Computed values

* ordered Sc$_{0.5}$Al$_{0.5}$N (Cm, No. 8): GGA-PBEsol mass per unit volume 3.432 g/cm³, average nearest-neighbor distance ⟨d$_{NN}$⟩ 1.937 angstrom, a-axis length 11.59 angstrom, lattice constant b 3.314 angstrom, length of lattice vector c 7.675 angstrom, angle β between the conventional lattice vectors a and c 100.0 deg
* AlNbO4 (P-4m2): GGA-PBEsol mass per unit volume 5.219 g/cm³, average nearest-neighbor distance ⟨d$_{NN}$⟩ 1.902 angstrom, a-axis length 3.379 angstrom, length of lattice vector c 5.126 angstrom, average nearest-neighbor distance at the 4-coordinate Al site 1.903 angstrom
* MgHfO3 (Cmce): GGA-PBEsol mass per unit volume 7.006 g/cm³, average nearest-neighbor distance ⟨d$_{NN}$⟩ 2.054 angstrom, a-axis length 10.14 angstrom, lattice constant b 9.185 angstrom, length of lattice vector c 5.107 angstrom, average nearest-neighbor distance at the 4-coordinate Hf site 2.067 angstrom
* TaLi$_{2}$SbO$_{6}$ (R$\bar{3}$, No. 148): GGA-PBE mass per unit volume 6.344 g/cm³, average nearest-neighbor distance ⟨d$_{NN}$⟩ 1.980 angstrom, a-axis length 5.213 angstrom, length of lattice vector c 13.76 angstrom, average nearest-neighbor distance at the 6-coordinate Sb site 2.004 angstrom
* L12 AgPt3 (Pm-3m): GGA-PBE mass per unit volume 18.04 g/cm³, average nearest-neighbor distance ⟨d$_{NN}$⟩ 2.826 angstrom, a-axis length 3.996 angstrom, average nearest-neighbor distance at the 12-coordinate Ag site 2.826 angstrom; vs experiment: a = 3.88 Å (γ, L1_2 (AuCu3 type), composition approximate)
* Te (C2/m): PBE+D3(BJ) mass per unit volume 6.820 g/cm³, average nearest-neighbor distance ⟨d$_{NN}$⟩ 3.122 angstrom, a-axis length 7.622 angstrom, lattice constant b 4.439 angstrom, length of lattice vector c 5.510 angstrom, angle β between the conventional lattice vectors a and c 90.32 deg; vs experiment: Te (trigonal, P3121): density 6.2 g/cm³
* TiNbSi$_{4}$ (Amm2, No. 38): GGA-PBEsol mass per unit volume 4.894 g/cm³, average nearest-neighbor distance ⟨d$_{NN}$⟩ 2.505 angstrom, a-axis length 3.579 angstrom, lattice constant b 3.527 angstrom, length of lattice vector c 13.61 angstrom, average nearest-neighbor distance at the 10-coordinate Nb site 2.699 angstrom
* TaSbSe$_{5}$ (I4mm, No. 107): GGA-PBEsol mass per unit volume 3.706 g/cm³, average nearest-neighbor distance ⟨d$_{NN}$⟩ 2.487 angstrom, a-axis length 6.499 angstrom, length of lattice vector c 14.80 angstrom, average nearest-neighbor distance at the 2-coordinate Se site 2.624 angstrom